formula, space group, system, method, remark, result
alpha-quartz SiO2, P3221, "Al on Si's site next to S on O's site, charge +3, atom: O with 1 Si at 1.77 Å, 1 S at 1.78 Å and 1 Al at 1.85 Å, 1.5 Å from the defect", r2SCAN ΔSCF, such values missed their lab check, change in oxygen 1s binding energy from its perfect-crystal value 4.20 eV; initial-state term of ΔE_B(O 1s) (defective minus perfect crystal) 5.16 eV; final-state relaxation contribution to the O 1s BE shift from the perfect-lattice value -0.96 eV
amorphous In-Ga-Zn oxide (In:Ga:Zn = 2:1:2), -, "O atom (bonded to 3 In; 3.25 Å from the defect) at an O vacancy with one H 2.9 Å away (charge -1; as H on metal; the missing O was bonded to 2 Ga and 1 Zn; the metals nearest to the vacant site are In at 2.1 Å, In at 2.1 Å, Zn at 2.2 Å, Zn at 3.3 Å and Ga at 3.4 Å)", LAK on r2SCAN geometries, "such values missed their lab check; a learned potential made the glass; it may ionize in a larger cell; metals trap two of the electrons, and in HSE06 such forms are almost never as stable as charge +1; includes a lasting rearrangement of the glass", nuclear quadrupole coupling constant C_Q of ¹⁷O 3.45 MHz
Si(100)-(2×1):Br with Br–Si–Si–Br dimers, -, "Cl atom (in CH3AlCl; bonded to Al) of reacted AlMe2Cl (split into CH3AlBrCl (with Br from the slab, with no bond to the surface) and CH3 (on Si)), coverage 0.85 per nm²", PBEsol ΔSCF on r2SCAN+rVV10 geometries, not checked against measurements; other products may be lower, "ΔE_B(Cl 2p3/2) relative to gaseous Me2AlCl, Cl bonded to Al -1.38 eV"
Pca2₁ Hf0.5Zr0.5O2 with an uncompensated oxygen-vacancy concentration of 3.12% of the O sublattice, -, "clamped to the polar phase's (111) plane at 0% biaxial strain, in its own lowest orientation, one quasi-random Hf16Zr16O62 cell", r2SCAN, not checked against measurements, calculated energy band gap (counting any defect levels) 1.71 eV
SiH2(NEt2)2 adsorbed on bare β-Ga2O3(010), -, "coverage 0.49 per nm², intact", rev-vdW-DF2//r2SCAN+rVV10, "not checked against measurements; partly dissociated, with a bond stretched by over 18%; the surface is metastable, as it has a lower form; at best metastable, as a reacted form is lower in r2SCAN+rVV10", "energy of adsorption, negative when adsorption is favorable -2.58 eV"
HZO, No. 7, "W_Hf–H_i complex, net spin 2 μB at charge +1 and 1 μB at charge 0, in a metastable form at charge +1", HISS, this method missed its lab check, transition level ε(+/0) measured from the VBM 4.48 eV; transition level ε(+/0) measured down from the CBM 2.01 eV
Ru2Si, No. 62, "free-standing [100] nanowire (d = 0.87 nm), 24 atoms per repeat, as Ru16Si8", r2SCAN, -, fraction of bulk bonds broken in the ideal cut (bond cutoff 2.94 Å) 28 %; fraction of undercoordinated atoms in the ideal bulk-cut structure 75 %
LiF(100), -, "ligand transfer F* + BBr3 → Br* + BFBr2, which hands Br to a top Li atom (originally bonded to 5 F), 1.18 nm² cell", transition-state theory on HSE06-D3(BJ)//r2SCAN+rVV10, r2SCAN+rVV10 missed its lab check on barriers; a lower path may exist; the saddle may be that of another motion, log10(k/s⁻¹) from the adsorbed state at 150 °C 6.3; log10(k/s⁻¹) from the adsorbed state at 250 °C 7.5; log10(k/s⁻¹) from the adsorbed state at 350 °C 8.3
amorphous phase of In-Ga-Zn-O with 5:1:6 cation stoichiometry, -, "In atom (bonded to 5 O; 3.03 Å from the defect) at interstitial H (charge +1; as a hydroxyl; nearest metals In at 2.6 Å, In at 2.6 Å, Zn at 2.7 Å, Zn at 2.7 Å and In at 3.0 Å)", LAK on r2SCAN geometries, "such values missed their lab check, which had only other elements; a learned potential made the glass", C_Q(¹¹⁵In) 308 MHz
diamond (carbon), -, "Cu_i, neutral, 1 unpaired electron", PBEsol (partly with r2SCAN force constants) + T-matrix and Boltzmann transport, "the same calculation in r2SCAN missed its lab check; leaves out scattering by the defect's spin or reorientation; rough, as its electronic state depends on the k-points; the force constants are rough", "k_L (300 K, defect conc. 1e17 cm⁻³) 2260 W/m-K; κ_lat(300 K) at a defect concentration of 1×10¹⁸ cm⁻³ 2020 W/m-K; 300 K lattice thermal conductivity at a defect density of 1E19 cm-3 1170 W/m-K; lattice thermal conductivity κ_L (300 K, 1e20 defects/cm³) 317 W/m-K"
amorphous phase of In-Ga-Zn-O with 1:4:1 cation stoichiometry, -, "O atom (bonded to 1 In and 2 Ga at 1.86 to 2.13 Å), defect-free, quenched sample 5", HSE06 on r2SCAN geometries, such values missed their lab check; a learned potential made the glass, nuclear quadrupole coupling constant C_Q of ¹⁷O 5.56 MHz
zero-bias MIM junction of FE Hf0.5Zr0.5O2(001) (Pca2_1) with Mo(110) on both sides, -, "8 cation planes thick, ordered alloy, bcc Mo strained to fit the film, abrupt single-domain model, polarization counted from cubic fluorite, polarized from bottom to top, with one added O atom between cation planes 7 and 8 from the bottom, one per 79 Å², neutral cell, planes counted from the interface that the polarization points away from", r2SCAN+rVV10, not checked against measurements; the defect may be spread over several sites, "polar cation–anion offset (out of plane, cation plane no. 2) 0.28 Å; polar cation–anion offset (out of plane, cation plane no. 3) 0.30 Å; polar cation–anion offset (out of plane, cation plane no. 4) 0.30 Å; polar cation–anion offset (out of plane, cation plane no. 5) 0.31 Å; polar cation–anion offset (out of plane, cation plane no. 6) 0.31 Å; polar cation–anion offset (out of plane, cation plane no. 7) 0.21 Å"
the reaction Ir(Me-amd)(CO)2* → Ir(CO)2* + Me-amd* on Ir(111) precovered with 5.0 C2H5 per nm², -, "1.61 nm² cell, Me-amd: N,N'-dimethylacetamidinate", RPBE//rev-vdW-DF2, "the barrier may be far too high, as the path may not begin at the reactant's lowest pose; the saddle has no imaginary mode on a rigid slab; the saddle is mainly another motion than the bond's breaking", "TS energy vs. gas-phase reactant 4.26 eV; coverage-induced shift of the transition-state energy from its clean-surface value, both relative to the gas phase 4.91 eV"
aqueous-phase SiF3-SiH2CH3, -, before any attack on the bond shown by the dash, B3LYP-D4/C-PCM, -, Si-Si bond distance (bond to the leaving group) 2.337 Å
"rearranged form of amorphous Al2O3 with OH, then modified (added HF: 7.2 per nm²)", -, "recoil ejection of AlF2 from the surface, kick along the outward normal to the group AlF2 as a whole, which has 1 Al-O and 2 Al-F bonds to the surface and whose Al lies 1.99 Å below the highest atom, 1.11 nm² cell at 0 K, one trajectory after a recoil of 11.28 eV", r2SCAN molecular dynamics, "may be off, as the trajectory didn't conserve energy well; a learned potential made the glass", increase in potential energy at t = 104.8 fs 6.55 eV; increase in potential energy at t = 125.8 fs 6.62 eV; increase in potential energy at t = 149.8 fs 5.74 eV; increase in potential energy at t = 173.54 fs 6.19 eV
monoclinic HfO2, P21/c, "interstitial Ir, charge +2, spin 1/2, about Ci symmetry, nucleus: Ir with 4 O at 2.01 to 2.03 Å and 2 Hf at 2.58 Å, part of the defect and with the most spin", PBEsol on HSE06 geometries, "transition-metal guests' couplings missed their lab check; much of the isotropic part may be the PAW potential's error; the PAW potential made test molecules' isotropic parts too large; the orbital term is left out, and may be large; the isotropic part lacks core polarization", ¹⁹³Ir isotropic hyperfine coupling constant A_iso 297 MHz
AlH(acac)* on Pt(111), -, acac: acetylacetonate, rev-vdW-DF2, "a pose with a barely broken bond is lower; some starts fell apart, so it may be short-lived", "d_min(Al–Pt), adsorbate Al to surface Pt 2.44 Å; d_min(C–Pt), adsorbate C to surface Pt 2.18 Å; maximum C–C bond distance in the adsorbate 1.52 Å; maximum Al–O bond distance in the adsorbate 1.86 Å; maximum C–O bond distance in the adsorbate 1.34 Å; Al–H bond length in the adsorbate 1.58 Å"
a free-standing (111) film of 6 cation layers cut from monoclinic (P21/c) HfO2, -, "bare, doped with 1 La for Hf and 1 interstitial H per 49 Å² cell, dopants in the second cation layer", LDA on r2SCAN+rVV10 geometries, not checked against measurements, energy of solution of hexagonal La2O3 with uptake of H2O and formation of monoclinic HfO2 -0.286 eV per La; vacuum-level offset of the doped film minus that of the undoped film (dopant-side face relative to the opposite face) -0.26 eV
the reaction TaI5* → TaI4* + I* on Al-terminated Al3Ta(110) precovered with 3.6 CH3CH(CH2)CH3 per nm², -, 1.4 nm² cell, harmonic transition-state theory on optB88-vdW//rev-vdW-DF2, "the same calculation in rev-vdW-DF2 missed its lab check on clean surfaces' barriers; the layer rearranges into a higher form than its reference, and a lower one may exist; may be too fast, as any rise to the separated fragments isn't counted", "log10(k_1/s⁻¹), forward step, T = 200 °C 12.3; log10(k_1/s⁻¹), forward step, T = 300 °C 12.4; log10(k_1/s⁻¹), forward step, T = 400 °C 12.4"
amorphous oxide of In and Ga in the atomic ratio 1:5, -, "O atom (bonded to 1 In and 2 Ga; 3.08 Å from the defect) at an O vacancy with two H 4.2 and 7.2 Å away (charge +2; as one H on metal and a hydroxyl; the missing O was bonded to 3 Ga; the metals nearest to the vacant site are Ga at 1.9 Å, Ga at 2.2 Å, Ga at 2.3 Å, Ga at 3.0 Å and Ga at 3.0 Å)", r2SCAN, such values missed their lab check; a learned potential made the glass, nuclear quadrupole coupling constant C_Q of ¹⁷O 6.74 MHz; quadrupolar asymmetry 0.46
wurtzite aluminum nitride, -, "Be_Al–H_i complex, charge -1, spin 1/2, about Cs symmetry, nucleus: Al with 4 N at 1.90 to 1.92 Å and 1 H at 1.94 Å, 1.94 Å from the atom with the most spin, mean of 2 alike", r2SCAN on HSE06 geometries, this charge is never the stable one; the isotropic part lacks core polarization, a_iso(²⁷Al) -13.8 MHz; b(²⁷Al) = (A_∥ − A_iso)/2 1.59 MHz
α-SnO, P4/nmm, "K on Sn's site next to Y on Sn's site, charge 0, atom: K with 4 O at 2.61 to 2.66 Å, part of the defect", r2SCAN ΔSCF, "such values missed their lab check, which had only other elements", K 2p core-level binding energy shift relative to substitutional K on the Sn site in charge state -1 0.21 eV; K 2p initial-state CLS vs. K_Sn (q = -1) 0.19 eV; final-state component of the K 2p CLS (vs. K_Sn with q = -1) 0.02 eV
zinc-blende aluminum antimonide, -, "Ti_Al, charge -1, 2 unpaired electrons, no free-carrier scattering, 1e20 defects/cm³", PBEsol (partly with r2SCAN force constants) + T-matrix and Boltzmann transport, the same calculation in r2SCAN missed its lab check on dopants that give free carriers; the defect's scattering is probably a little low; leaves out scattering by the defect's spin or reorientation, phonon thermal conductivity k_ph at 300 K for a Casimir length of 20 nm 3.77 W/m-K; phonon thermal conductivity k_ph at 300 K for a Casimir length of 100 nm 7.47 W/m-K; phonon thermal conductivity k_ph at 300 K for a Casimir length of 1000 nm 13.7 W/m-K
monolayer of MoS2, -, "one impact of a neutral 25 eV F atom, incident along the normal, aimed at a point 0.1 Å from the highest Mo atom, on a line that passes 1.77 Å from S at the top and 1.80 Å from S at the top, slab at 0 K, depths below the host's highest atom, negative above it", r2SCAN molecular dynamics, "one trajectory, not a mean", depth of the projectile at t = 0.6 fs -2.76 Å; depth of the projectile at t = 4.5 fs -2.13 Å; depth of the projectile at t = 8.4 fs -1.50 Å; depth of the projectile at t = 12.4 fs -0.87 Å; depth of the projectile at t = 16.6 fs -0.25 Å; depth of the projectile at t = 22.2 fs 0.32 Å